Calculated properties

According to r2SCAN+rVV10, C<sub>5</sub>H<sub>11</sub>NO (Fdd2) has an occupation n_2p per C atom of 2.9, an occupied C 2p band center relative to the valence band maximum of -4.93 eV, an occupation n_1s per H atom of 0.7, an occupied H 1s band center relative to the valence band maximum of -5.24 eV, an occupation n_2p per O atom of 4.8 and an occupied O 2p band center relative to the valence band maximum of -3.48 eV. At the DFT-r2SCAN level, YCo5Ga7 (Imm2) shows an occupation n_4d per Y atom of 2.4, a centroid of the occupied Y 4d PDOS (E<sub>F</sub> = 0) of -2.95 eV, an occupation n_3d per Co atom of 7.8, a centroid of the occupied Co 3d PDOS (E<sub>F</sub> = 0) of -2.33 eV, an occupation n_4s per Ga atom of 1.1 and a centroid of the occupied Ga 4s PDOS (E<sub>F</sub> = 0) of -6.96 eV. According to DFT-r2SCAN, CeAu2In4 (No. 62) has an occupation n_5s per In atom of 1.2, a centroid of the occupied In 5s PDOS (E<sub>F</sub> = 0) of -5.76 eV, an occupation n_5p per In atom of 2.1 and a centroid of the occupied In 5p PDOS (E<sub>F</sub> = 0) of -3.34 eV. At the r2SCAN+rVV10 level, C<sub>10</sub>H<sub>10</sub>N<sub>4</sub>PtS<sub>4</sub> (P-1) shows an occupation n_5d per Pt atom of 8.6, an occupied Pt 5d band center relative to the valence band maximum of -3.22 eV, an occupation n_2p per C atom of 2.5, an occupied C 2p band center relative to the valence band maximum of -6.70 eV, an occupation n_2p per N atom of 3.2 and an occupied N 2p band center relative to the valence band maximum of -5.49 eV. According to r2SCAN+rVV10, C<sub>12</sub>H<sub>16</sub>N<sub>6</sub>O<sub>2</sub> (C2/c) has an occupation n_2p per C atom of 2.5, an occupied C 2p band center relative to the valence band maximum of -5.91 eV, an occupation n_1s per H atom of 0.6, an occupied H 1s band center relative to the valence band maximum of -6.18 eV, an occupation n_2p per O atom of 4.1 and an occupied O 2p band center relative to the valence band maximum of -5.23 eV. According to DFT-r2SCAN, Ag<sub>5</sub>BiO<sub>4</sub> (P2<sub>1</sub>/c) has an occupation n_2p per O atom of 5.0 and an occupied O 2p band center relative to the valence band maximum of -3.49 eV. At the DFT-r2SCAN level, MgZr<sub>2</sub>Rh<sub>2</sub> (Immm) shows an occupation n_4d per Zr atom of 3.1, a centroid of the occupied Zr 4d PDOS (E<sub>F</sub> = 0) of -2.33 eV, an occupation n_4d per Rh atom of 8.4 and a centroid of the occupied Rh 4d PDOS (E<sub>F</sub> = 0) of -2.92 eV. According to DFT-r2SCAN, HfTiCo2Cu2Al2 (No. 115) has an occupation n_5d per Hf atom of 3.4, a centroid of the occupied Hf 5d PDOS (E<sub>F</sub> = 0) of -2.87 eV, an occupation n_3d per Ti atom of 3.0, a centroid of the occupied Ti 3d PDOS (E<sub>F</sub> = 0) of -2.17 eV, an occupation n_3d per Co atom of 7.8 and a centroid of the occupied Co 3d PDOS (E<sub>F</sub> = 0) of -2.31 eV. At the DFT-r2SCAN level, K<sub>3</sub>Sm(PO<sub>4</sub>)<sub>2</sub> (P2<sub>1</sub>/m) shows an occupation n_3p per K atom of 6.0, an occupied K 3p band center relative to the valence band maximum of -11.46 eV, an occupation n_5d per Sm atom of 1.2, an occupied Sm 5d band center relative to the valence band maximum of -3.38 eV, an occupation n_3p per P atom of 1.1 and an occupied P 3p band center relative to the valence band maximum of -4.76 eV. At the r2SCAN+U level, BaLaCuCoO<sub>5</sub> (P4mm) shows an occupation n_3d per Cu atom of 9.2, an occupied Cu 3d band center relative to the valence band maximum of -3.64 eV, an occupation n_3d per Co atom of 6.9, an occupied Co 3d band center relative to the valence band maximum of -4.41 eV, an occupation n_2p per O atom of 5.1 and an occupied O 2p band center relative to the valence band maximum of -2.30 eV. At the DFT-r2SCAN level, CuInF<sub>6</sub> (R-3) shows an occupation n_2p per F atom of 5.6 and an occupied F 2p band center relative to the valence band maximum of -1.72 eV. According to DFT-r2SCAN, CaRh<sub>2</sub>Al<sub>2</sub> (P4/nmm) has an occupation n_4d per Rh atom of 8.7, a centroid of the occupied Rh 4d PDOS (E<sub>F</sub> = 0) of -2.52 eV, an occupation n_3p per Al atom of 2.1 and a centroid of the occupied Al 3p PDOS (E<sub>F</sub> = 0) of -3.00 eV.